r²SCAN gives Cl trapped at a vacancy of Ni in Ni2Si in Pnma (the lowest of the inequivalent Ni sites, Cl next to 8 Ni, one Si atom moved from its own site to a site of Ni) a Cl Bader charge of -0.61 e and a Cl Bader volume of 13.7 Å³.